Calculated properties

AlCuPt2 in P4/mmm (r2SCAN structure) was studied in HSE, where its mean Fermi velocity vF equals 9.45 ×10⁵ m/s. Within LDA on rescaled PBEsol geometries, the surface step with line direction [1-10] on the (110) plane of W in Im-3m (unreconstructed, one layer high, from the vicinal (5 5 -2) surface with terraces 7.9 Å wide) (remark: the same calculation in r2SCAN+rVV10 missed its lab check) is found to have an E_step per period along the step of 1039 meV and a step formation energy β per unit length of 233.8 meV/Å. Within detailed balance with unit sticking on RPBE//rev-vdW-DF2, AlH2(N(CH3)2)* on Al-terminated Al3Ta(110) (remark: the same calculation in rev-vdW-DF2 missed its lab check on binding energies) is found to have a log10(k_des/s⁻¹) at 200 °C of 2.3, a log10(k_des/s⁻¹) at 300 °C of 5.1 and a log10(k_des/s⁻¹) at 400 °C of 7.0. Within transition-state theory on r2SCAN+rVV10, 1,2,4-triazole adsorbed on bare Ru(0001) (1.01 nm² cell, gas at 10 Pa) is found to have a common logarithm of the fraction of sites occupied by the intact molecule at equilibrium at 250 °C, disregarding reactions of 0.0. Within PBEsol (partly with r2SCAN force constants) + T-matrix and Boltzmann transport, Ge on Al's site in AlSb in F-43m (charge +1, no free-carrier scattering, 1e20 defects/cm³, 300 K, relaxation-time approximation) (remark: the same calculation in r2SCAN missed its lab check on dopants that give free carriers; the defect's scattering is probably a little low) is found to have a phonon frequency at 50% thermal conductivity accumulation of 1.2 THz and a phonon mean free path at 50% cumulative thermal conductivity of 450 nm. A neutral Ge atom on Si's site in clean P-terminated Si(001)-(2×1) (2.36 nm² cell) was studied in RPBE//r2SCAN+rVV10 (remark: r2SCAN+rVV10 missed its lab check), where its segregation energy from layer 9 to layer 2, negative if favorable equals -0.03 eV, its ΔE_seg (L9 → L3, trough site between dimer rows), <0 favourable equals -0.09 eV, its E_seg, 9th → 3rd layer, under a dimer row (negative if favorable) equals 0.08 eV, its layer-9-to-layer-4 segregation energy, inter-row position, negative values favour segregation equals -0.07 eV, its E_seg(9→4), site below a dimer row, negative = favourable equals 0.06 eV and its E_seg(9→6), negative = favourable equals 0.00 eV. Within r2SCAN on r2SCAN+rVV10 geometries, the reaction Nb-O + H2O → Nb-OH + H-O of one molecule with one Nb-O bond in Nb2O5 in the amorphous state (at one 1.91 Å bond picked as typical, with the attacked Nb bonded to 5 O, and the leaving O to 2 Nb at an angle of 151° to the bond) (remark: the same calculation in r2SCAN+rVV10 missed its lab check on reaction energies; a learned potential made the glass; other bonds change too; the search is unsure in glasses with a metal; the attacked bond doesn't fully break) is found to have an energy change on reaction, starting from the free gas and the gas-free glass (negative when favoured) of -0.32 eV. the Ir_3 cluster on the clean wurtzite ZnO(10-10) surface (lowest flat-lying form) was studied in r2SCAN+rVV10 (remark: the flat form isn't level), where its r_min(Ir-Ir) within the cluster equals 2.37 Å, its shortest interatomic distance to O in the surface equals 2.01 Å, its overall charge state of the cluster from Bader charge analysis equals 0.10 e, its μ_spin(cluster), Hirshfeld equals 2.8 μB and its adhesion energy from a single-point free-cluster reference at the supported geometry (positive if bound) equals 5.91 eV. Within DD-RSH-CAM, a germanium-for-phosphorus substitution (Ge_P) in GaP is found to have a nearest-neighbor Ge-Ga distance (charge state +1) of 2.38 Å, an off-center displacement of Ge (charge state +1) of 0.10 Å, a nearest-neighbor Ge-Ga distance (charge state 0) of 2.39 Å, an off-center displacement of Ge (charge state 0) of 0.04 Å, a nearest-neighbor Ge-Ga distance (charge state -1) of 2.37 Å and an off-center displacement of Ge (charge state -1) of 0.02 Å. Within harmonic transition-state theory on rev-vdW-DF2, CH2CHCH* → CHCHCH* + H* on Al/Ni-terminated NiAl(110) (remark: this method missed its lab check on barriers) is found to have a log10 of the forward rate constant in s⁻¹ at 200 °C of 7.4, a log10 of the forward rate constant in s⁻¹ at 300 °C of 8.4, a log10 of the forward rate constant in s⁻¹ at 400 °C of 9.2 and a log10(k_rev/s⁻¹) at 300 °C, per site at unit coverages of 7.7. Within HSE06-D3//r2SCAN+rVV10, aniline adsorbed on amorphous SiO2 with 4.1 OH per nm² (coverage 0.69 per nm², intact) (remark: the same calculation in r2SCAN+rVV10 missed its lab check; one small patch, and a learned potential made the glass; the surface is metastable, as it has a lower form) is found to have an electronic adsorption energy ΔE_ads, exothermic negative of -1.16 eV. The etch step (*Si)SiI3 + HF(g) + H2O(g) → *SiH + H2O(g) + SiI3F(g) (HF breaking the last Si-Si back bond, with H2O as the proton's relay) on Si(111), with one H on each top Si atom (1.15 nm² cell) was studied in HSE06-D3(BJ)//r2SCAN+rVV10 (remark: its k-points omit Γ, so the gap may be too wide), where its calculated initial thin-slab band gap including surface states equals 1.85 eV, its energy of the highest occupied state of the initial slab, referenced to vacuum equals -5.55 eV, its vacuum-aligned LUMO level of the starting slab equals -3.69 eV, its calculated HOMO–LUMO gap of the thin slab after the step (including surface states, any gaseous product removed) equals 1.85 eV, its top of the slab's occupied states relative to vacuum at the end of the step, with any evolved gas removed equals -5.27 eV and its slab LUMO energy vs. vacuum after reaction, with any gas-phase product removed equals -3.42 eV. Within r²SCAN, an O atom (bonded to 2 In and 2 Zn; 3.27 Å from the defect) at interstitial H (charge +1; as a hydroxyl; nearest metals Zn at 2.3 Å, Zn at 2.4 Å, Zn at 2.8 Å, In at 2.9 Å and Zn at 2.9 Å) in amorphous multicomponent oxide with In, Ga and Zn cations in a mole ratio of 4:2:3 (remark: not checked against measurements; a learned potential made the glass; without the cell's charged background, about 0.2 eV higher per unit of positive charge; with the core hole its sign may differ) is found to have an initial-state O 1s core-level binding energy shift relative to the O average in the defect-free film of 0.33 eV and an O 1s BE shift (initial state only, same atom, defective minus pristine) of 0.01 eV. Within HSE06 on r2SCAN geometries, the intrinsic stacking fault on (111) in ZnTe in F-43m (under 3% tensile strain along the plane's normal, counting the work against that constant stress) (remark: not checked against measurements) is found to have a fault energy per unit area of 12.4 mJ/m². An O atom (bonded to 3 In at 2.08 to 2.11 Å) in amorphous In2O3 (defect-free, quenched sample 1) was studied in LAK on r2SCAN geometries (remark: such values missed their lab check; a learned potential made the glass), where its C_Q(¹⁷O) equals 4.18 MHz. Within rev-vdW-DF2, Rh(CO)4 adsorbed on Rh(111) precovered with 4.0 O per nm² (1.01 nm² cell) (remark: this method missed its lab check on clean surfaces; a ligand is bound by another atom than usual; the layer rearranges into a higher form than its reference, and a lower one may exist; the search may have missed a lower arrangement of the layer) is found to have an E_form using solid Rh and CH4, H2O and H2 gases as references of 5.19 eV and an adsorption energy relative to that on the clean surface (positive = destabilized) of 0.56 eV. Within r2SCAN+rVV10, the reaction HfCp2Me2 → Hf(C5H5)2Me* + Me* (with one of the surface's OH pulled off it and onto the Hf in the product's settled form, so that the unit has no bond to the surface; HfCp2Me2 = bis(cyclopentadienyl)dimethylhafnium) on Cu2O(100) with 5.6×10¹⁴ cm⁻² bridging OH (copper native oxide model) (1.43 nm² cell) is found to have a partial charge of the reacting Cu atom at the transition state from Bader analysis of 0.64 e, a partial charge of the reacting O atom at the transition state from Bader analysis of -1.23 e, a partial charge of the reacting Hf atom at the transition state from Bader analysis of 2.23 e and a partial charge of the reacting C atom at the transition state from Bader analysis of -0.50 e. Within LDA, wz-AlN with a cation-site Sc concentration of 27.1% ((0001) film at -1% biaxial strain, one quasi-random Al35Sc13N48 cell, single domain) (remark: not checked against measurements) is found to have an elastic stiffness constant C11 of 332 GPa, an elastic stiffness constant C12 of 162 GPa, an elastic stiffness constant C13 of 140 GPa, an elastic stiffness constant C33 of 252 GPa and an elastic stiffness constant C44 of 94 GPa. Mg-doped monoclinic ZrO2 (P21/c) with Mg on 3.12% of cation sites and charge-compensating vacancies on 1.56% of O sites (clamped to the polar phase's (111) plane at +3% biaxial strain, in its own lowest orientation, one quasi-random Zr31MgO63 cell) was studied in GGA-PBEsol (remark: not checked against measurements; the polar phase is strongly distorted), where its total energy difference with respect to the Pca2_1 ferroelectric film equals -50.5 meV per formula unit. N vacancy close to the Si(001)/Si2N2O interface (1.7 Å into the amorphous Si2N2O from interface 2, at a site bonded to 3 Si) was studied in HISS (remark: one site in one model; the same calculation in HSE06 missed its lab check), where its (0/-1) charge transition level above the Si VBM equals 1.34 eV. the gas-phase ion-pair formation e⁻ + HfCpMe2 → HfCpMe⁺ + CH3⁻ + e⁻ was studied in B2GP-PLYP-D3(BJ)//ωB97X-D3(BJ) (remark: not checked against measurements), where its thermochemical threshold at 0 K equals 9.15 eV. Within ωB97M-V//ωB97X-D3(BJ), RhF(OH)⁻(g) → RhF⁻(g) + OH(g) (remark: not checked against measurements; a ground state's spin is unsure) is found to have a ΔE_diss(0 K) of 4.41 eV. The reaction N-H* + Si2Cl6 → N-Si(SiCl3)Cl2* + HCl on amorphous Si3N4 with 4.3 NH2 and 4.3 NH per nm² (1.16 nm² cell) was studied in r2SCAN+rVV10 (remark: this method missed its lab check on barriers; its edge-sharing tetrahedra may be unusually reactive; one patch of a glass that a learned potential made; the slab has a lower form), where its transition-state energy relative to the separated reactants equals -0.54 eV. Within r²SCAN, a Zn atom (neighbours O at 1.82, 1.84 and 2.23 Å; nearest metal Zn at 3.05 Å; 2.23 Å from the defect) at an O vacancy (charge +2; the missing O was bonded to 1 Ga and 3 Zn; nearest metals Ga at 2.1 Å, Zn at 2.2 Å, Zn at 2.4 Å, Zn at 3.1 Å and Zn at 3.1 Å) in amorphous Ga-Zn-O with Ga:Zn = 1:2 (remark: not checked against measurements; a learned potential made the glass; without the cell's charged background, about 0.2 eV higher per unit of positive charge; with the core hole its sign may differ) is found to have an initial-state Zn 1s core-level binding energy shift relative to the Zn average in the defect-free film of 1.39 eV and a Zn 1s BE shift (initial state only, same atom, defective minus pristine) of 1.16 eV.